1. ordered NbW0.8Mo0.2 (P4/mmm): PBEsol electronic DOS in a window of about ±0.2 eV centered on the Fermi energy 0.636 states/eV per atom
2. Ti2NbWC3 (Cm), -1.2% biaxial strain in the (001) plane: r²SCAN (remark: doubtful: the average over energy may be far from the value at the Fermi level itself, and can even change the other way) electronic DOS in a window of about ±0.2 eV centered on the Fermi energy 0.366 states/eV per atom
3. InScBi (P4/nmm), on the lattice of MgScBi: LDA electronic DOS in a window of about ±0.2 eV centered on the Fermi energy 0.897 states/eV per atom
4. Ge3SSe3Te2 (P3m1), -2.4% biaxial strain in the (0001) plane: r2SCAN+rVV10 electronic DOS in a window of about ±0.2 eV centered on the Fermi energy 0.486 states/eV per atom